compound, symmetry, functional, remark, result
DyOF, R-3m, HSE06+D3, 4f moments left out, net spin moment 0.00 μB per atom
YWB4, "Pbam, no. 55", DFT (r2SCAN), -, E_form -0.64 eV/atom